Formula; Case; Method; Remark; Result
a-Si₃N₄ with 4.3 NH₂/nm² and 4.3 NH/nm²; "(1-ethyl-1,4-cyclohexadiene)(ethylbenzene)ruthenium adsorbed on a full inhibitor layer of acetic acid (bound by AcOH + NH2* → C2H3O2* + NH3; 4.3 per nm²), surface cell area 1.16 nm², p = 10 Pa"; transition-state theory on optB88-vdW//r²SCAN+rVV10; "not checked against measurements; crowded by its periodic images; one patch of a glass that a learned potential made; the slab has a lower form; with estimated vibrations"; log10 of the fractional coverage of physisorbed or chemisorbed intact molecules in equilibrium with the gas at 250 °C, not counting reactions -4.0
clean TiN(100) surface; "(1-ethyl-1,4-cyclohexadiene)(ethylbenzene)ruthenium adsorbed on a full inhibitor layer of acetic acid (bound by AcOH → C2H3O2* + ½ H2; 5.6 per nm²), surface cell area 1.78 nm², p = 10 Pa"; transition-state theory on rev-vdW-DF2//r²SCAN+rVV10; "not checked against measurements; its electronic state is in doubt; with estimated vibrations"; log10 of the fractional coverage of physisorbed or chemisorbed intact molecules in equilibrium with the gas at 250 °C, not counting reactions -11.7
amorphous SiO2 with 4.1 OH per nm²; "tetrakis(tert-butoxo)hafnium adsorbed on a full inhibitor layer of butylphosphonic acid (bound by BuPO3H2 + OH* → PC4H10O3* + H2O; 3.4 per nm²), less one molecule per cell,, 1.45 nm² cell, gas at 10 Pa"; transition-state theory on rev-vdW-DF2//r²SCAN+rVV10; "not checked against measurements; one patch of a glass that a learned potential made; the slab has a lower form; with estimated vibrations"; log10 of the fractional coverage of physisorbed or chemisorbed intact molecules in equilibrium with the gas at 250 °C, not counting reactions -14.2
amorphous Al₂O₃ with 7.2 OH per 100 Å² of surface; "MoO2Cl2 adsorbed on a full inhibitor layer of isopropanol (bound by iPrOH + OH* → C3H7O* + H2O; 3.6 per nm²), less one molecule per cell,, surface cell area 1.11 nm², p = 10 Pa"; transition-state theory on r²SCAN+rVV10; "not checked against measurements; one patch of a glass that a learned potential made; the slab has a lower form; with estimated vibrations"; log10 of the fractional coverage of physisorbed or chemisorbed intact molecules in equilibrium with the gas at 400 °C, not counting reactions -4.4
clean (0001) surface of ruthenium; "(ethylcyclopentadienyl)(pyrrolyl)ruthenium adsorbed on a full inhibitor layer of (dimethylamino)trimethylsilane (bound by SiMe3(NMe2) → SiC5H14N* + ½ H2; 1.9 per nm²), surface cell area 1.57 nm², p = 10 Pa"; transition-state theory on rev-vdW-DF2//r²SCAN+rVV10; "not checked against measurements; with estimated vibrations"; log10 of the fractional coverage of physisorbed or chemisorbed intact molecules in equilibrium with the gas at 250 °C, not counting reactions -9.2
amorphous HfO₂ with 6.7 OH per 100 Å² of surface; "HfCl4 adsorbed on a full inhibitor layer of butylphosphonic acid (bound by BuPO3H2 + OH* → PC4H10O3* + H2O; 3.3 per nm²), surface cell area 1.19 nm², p = 10 Pa"; transition-state theory on rev-vdW-DF2//r²SCAN+rVV10; "not checked against measurements; it binds more strongly between the inhibitors; one patch of a glass that a learned potential made; rates may be too high at low temperature; with estimated vibrations"; log10 of the fractional coverage of physisorbed or chemisorbed intact molecules in equilibrium with the gas at 250 °C, not counting reactions -4.9
hydroxylated monoclinic ZrO2(-111), with 4.5 bridging OH per nm²; "bis(ethylcyclopentadienyl)ruthenium adsorbed on a full inhibitor layer of (dimethylamino)trimethylsilane (bound by SiMe3(NMe2) + H* → SiC3H9* + C2H7N; 3.0 per nm²), 1.33 nm² cell, gas at 10 Pa"; transition-state theory on ωB97M-V//r²SCAN+rVV10; "not checked against measurements; with estimated vibrations"; log10 of the fractional coverage of physisorbed or chemisorbed intact molecules in equilibrium with the gas at 250 °C, not counting reactions -8.5
clean (110) surface of molybdenum; "H2 adsorbed on a full inhibitor layer of methanethiol (bound by MeSH → CH3S* + ½ H2; 7.8 per nm²), surface cell area 1.54 nm², p = 10 Pa"; transition-state theory on optB88-vdW//r²SCAN+rVV10; r2SCAN+rVV10 missed its lab check on layers' densities and losses; log10 of the fractional coverage of physisorbed or chemisorbed intact molecules in equilibrium with the gas at 250 °C, not counting reactions -6.5
clean (111) surface of copper; "HfI4 adsorbed on a full inhibitor layer of acetic acid (bound by AcOH → C2H3O2* + ½ H2; 6.7 per nm²), less one molecule per cell,, surface cell area 1.48 nm², p = 10 Pa"; transition-state theory on optB88-vdW//r²SCAN+rVV10; "not checked against measurements; with estimated vibrations"; log10 of the fractional coverage of physisorbed or chemisorbed intact molecules in equilibrium with the gas at 250 °C, not counting reactions -6.8
amorphous Ta₂O₅ with 4.7 OH per 100 Å² of surface; "tricarbonyl(trimethylenemethane)ruthenium adsorbed on a full inhibitor layer of ethanol (bound by EtOH + OH* → C2H5O* + H2O; 4.7 per nm²), surface cell area 1.27 nm², p = 10 Pa"; transition-state theory on HSE06-D3(BJ)//r²SCAN+rVV10; "not checked against measurements; one patch of a glass that a learned potential made; the slab has a lower form; with estimated vibrations"; log10 of the fractional coverage of physisorbed or chemisorbed intact molecules in equilibrium with the gas at 250 °C, not counting reactions -9.2
clean (110) surface of tungsten; "tetrakis(dimethylamido)hafnium adsorbed on a full inhibitor layer of thiophene (bound by thiophene → C4H4S*; 2.7 per nm²), less one molecule per cell,, surface cell area 1.48 nm², p = 10 Pa"; transition-state theory on rev-vdW-DF2//r²SCAN+rVV10; "not checked against measurements; with estimated vibrations"; log10 of the fractional coverage of physisorbed or chemisorbed intact molecules in equilibrium with the gas at 250 °C, not counting reactions -7.1
amorphous TiO₂ with 4.1 OH per 100 Å² of surface; "HfCl4 adsorbed on a full inhibitor layer of bis(dimethylamino)dimethylsilane (bound by SiMe2(NMe2)2 + H* → SiC4H12N* + C2H7N; 2.0 per nm²), surface cell area 1.46 nm², p = 10 Pa"; transition-state theory on rev-vdW-DF2//r²SCAN+rVV10; "not checked against measurements; one patch of a glass that a learned potential made; with estimated vibrations"; log10 of the fractional coverage of physisorbed or chemisorbed intact molecules in equilibrium with the gas at 250 °C, not counting reactions -5.0
H-terminated Si₀.₅Ge₀.₅(100)-(2×1) (one H per dimer atom); GeH4 adsorbed, surface cell area 1.22 nm², p = 10 Pa; transition-state theory on HSE06-D3(BJ)//r²SCAN+rVV10; "not checked against measurements; one random arrangement of the alloy"; log10 of the fractional coverage of physisorbed or chemisorbed intact molecules in equilibrium with the gas at 250 °C, not counting reactions -7.6